First-principles data

Q: What does hybrid DFT (HSE06) give for Au₃Pd₄ (space group I4/mmm, #139)?
A: The calculated band gap E_g is 0.00 eV.

Q: What does hybrid DFT (HSE06) give for Cu₅Ta₃ (space group P4/mmm, #123)?
A: The calculated band gap E_g is 0.00 eV.

Q: What does GW (G0W0 from PBE) give for AlAsGaP (space group P3m1, #156) (+3% (0001) biaxial strain)?
A: The calculated band gap E_g is 1.26 eV.

Task: estimate the DFT (PBEsol) result for SeSnZn (space group R3m, #160).
Answer: calculated band gap E_g 0.00 eV

Q: What does DFT (PBEsol) give for Ag₅Cu (space group Cmmm, #65) (+1.5% (001) biaxial strain)?
A: The calculated band gap E_g is 0.00 eV.

Q: What does hybrid DFT (HSE06) give for CrMo₈ (space group I4/mmm, #139) (-1% (001) biaxial strain)?
A: The calculated band gap E_g is 0.00 eV.

Q: What does ωB97X give for TiVO3 (space group R3c)?
A: The calculated band gap E_g is 5.47 eV.

Task: estimate the hybrid DFT (HSE06) result for Be₂Hg₂Te₅Zn (space group I-4m2, #119).
Answer: calculated band gap E_g 1.48 eV

Q: What does PBEsol+DMFT give for AlO₃Ti (space group Pnma, #62) (under uniaxial strain of +3% in the [010] direction, other dimensions fixed)?
A: The calculated band gap E_g is 0.90 eV.

In the lab, unstrained Mo3Pt (A15, Pm-3n) shows a band gap of 0 eV (a metal, no gap).
Q: What does MS1 give for A15 Mo3Pt (space group Pm-3n) (+2% biaxial strain in the (001) plane, other dimensions held)?
A: The calculated band gap E_g is 0.00 eV.

Q: What does hybrid DFT (HSE06) give for Al₃CuTi₂W₁₀ (space group Fmm2, #42)?
A: The calculated band gap E_g is 0.00 eV.

In the lab, unstrained SeSn (Pnma) shows a band gap of 0.9 eV (indirect).
Q: What does DFT (r2SCAN) give for SeSn (space group I4/m, #87) (+1.6% biaxial (001) strain at constant perpendicular cell length)?
A: The calculated band gap E_g is 1.44 eV.

Q: What does hybrid DFT (HSE06) give for As₃Ga₄InN₂ (space group R3m, #160) (under uniaxial strain of +2.4% in the [11-20] direction)?
A: The calculated band gap E_g is 0.00 eV.

Task: estimate the DFT (PBEsol) result for C₅TiV₄ (space group R-3m, #166) (at 3 GPa).
Answer: calculated band gap E_g 0.00 eV

Task: estimate the hybrid DFT (HSE06) result for Hf₃Rh₄V (space group I4/mmm, #139) (in the Nb₃VRh₄ lattice).
Answer: calculated band gap E_g 0.00 eV

Task: estimate the hybrid DFT (HSE06) result for Ba₄Pd (space group Pm-3m, #221) (in the Ba₄Ni lattice).
Answer: calculated band gap E_g 0.00 eV

Task: estimate the mBJ result for GePdS (space group Pca2₁, #29) (+1.5% biaxial (010) strain at constant perpendicular cell length).
Answer: calculated band gap E_g 0.25 eV

Q: What does rVV10 give for C₁₀H₁₂O₈ (space group P-1, #2) (at 6 GPa)?
A: The calculated band gap E_g is 2.76 eV.

Task: estimate the HISS result for Mg14Si5O24 (space group Pbam) (-1% biaxial strain in the (001) plane).
Answer: calculated band gap E_g 8.09 eV

Q: What does hybrid DFT (HSE06) give for Cd₂KLi₂RbTe₄ (space group C222, #21)?
A: The calculated band gap E_g is 2.23 eV.

Q: What does hybrid DFT (HSE06) give for PbBPO5 (space group P3121) (at 3 GPa)?
A: The calculated band gap E_g is 6.16 eV.

Task: estimate the DFT (PBEsol) result for Ag3GeS4 (space group Pmn21) (+1% uniaxial strain along [001]).
Answer: calculated band gap E_g 0.00 eV

Q: What does TASK give for HfNbSe4 (space group P-3m1)?
A: The calculated band gap E_g is 0.00 eV.

Task: estimate the DFT (PBEsol) result for Al₃BInP₅ (space group Cm, #8).
Answer: calculated band gap E_g 0.85 eV

Experimentally, F2Ni (P42/mnm) has a band gap of 9.0 eV.
Q: What does hybrid DFT (HSE06) give for pyrite-type F₂Ni (noncollinear tetrahedral spin configuration)?
A: The calculated band gap E_g is 5.63 eV.

Q: What does hybrid DFT (HSE06) give for VCrGaC (space group P63mc)?
A: The calculated band gap E_g is 0.00 eV.

Task: estimate the hybrid DFT (HSE06) result for Au₆PdTi (space group C2/m, #12).
Answer: calculated band gap E_g 0.00 eV

Task: estimate the SCAN result for GaIr₃La₂Si₄ (space group P-4m2, #115) (at 3 GPa).
Answer: calculated band gap E_g 0.00 eV

Q: What does HSE12s give for ordered Ta₀.₅Nb₀.₅S₂ (space group P-3m1, #164) (-1% (0001) biaxial strain)?
A: The calculated band gap E_g is 0.00 eV.

Task: estimate the r²SCAN+rVV10 result for C14 Cr₂Ti (space group P6₃/mmc, #194) (-1% (0001) biaxial strain).
Answer: calculated band gap E_g 0.00 eV

Q: What does evGW@r²SCAN give for SnBiSe3 (space group R-3)?
A: The calculated band gap E_g is 0.78 eV.

Task: estimate the DFT (r2SCAN) result for Al₃Zr₅ (space group I4/mcm, #140) (under uniaxial strain of -2.25% in the [001] direction).
Answer: calculated band gap E_g 0.00 eV